First-principles data

compound  symmetry  functional  density of electronic states g(E) within roughly 0.4 eV on either side of the Fermi level [states/eV per atom]  degree of spin polarisation around E_F [%]  largest single-site spin moment (m_max) [Bohr magnetons]
monoclinic NiPtBi₂O₈  P2/m  r2SCAN  0.182  -8.86  1.582